First-principles data

| Compound | Space group | System | Theory | Result | measured |
|---|---|---|---|---|---|
| Zr₃NiGa₃ | C2/m | - | r²SCAN | net magnetic moment 0.00 μB per atom | - |
| ZrP₂ | Pnma | - | r²SCAN | density 5.03 g/cm³; cohesive energy 5.24 eV/atom; states at Fermi level 0.13 per eV per atom | density 5.098 g/cm³ (X-ray) |
| Mg₁₆S₁₅Br | I4̄3m | - | GGA-PBEsol | volume 23.0 Å³ per atom | - |
| MgPdIn(111) surface | F4̄3m | - | r²SCAN+rVV10 | surface energy 0.99 J/m² | - |
| Sc₂SeS₂ | Immm | V_S× | r²SCAN | change of the net moment by a vacancy 0.69 μB | - |
| Hf₃Re(013) surface | Immm | - | GGA-PBEsol | work function 3.78 eV | - |
| CuGeAsTe | R3m | (11-20) surface, slab: large | r²SCAN | adsorption energy of H by r2SCAN -0.43 eV | - |
| CaNi₅(303̄1) surface | P6/mmm | no spin | r²SCAN | work function 3.93 eV | - |
| Sb₂OSe₂ | P4/nmm | - | HSE06+D3 | net magnetic moment 0.00 μB per atom | - |
| double perovskite Ba₂MgWO₆ | - | - | r²SCANh | formation energy -3.00 eV per atom | - |
| Co₂Ir | Cm | - | r²SCAN | net magnetic moment 1.45 μB per atom | - |
| HfTiC₂(101̄4) surface | R3̄m | - | the study of adsorption in BEEF-vdW (on RPBE's structures) | spread of the adsorption energy of H over BEEF-vdW's ensemble 0.12 eV; spread of the adsorption energy of OH over BEEF-vdW's ensemble 0.33 eV; spread of the adsorption energy of H less that of OH over BEEF-vdW's ensemble 0.39 eV | - |